1. antifluorite Li2S (space group Fm-3m), Zn substituting for Li, 1 in 32: r2SCAN (remark: doubtful: the moment doesn't fit the electron count, so bands are partly filled on this k-mesh) total spin magnetic moment of the cell 0.776 μ_B, largest local magnetic moment (spin contribution) 0.083 μ_B
2. thortveitite-type scandium digermanate (space group #12), W_Ge, 1 in every 6 substituted: r2SCAN total spin magnetic moment of the cell 2 μ_B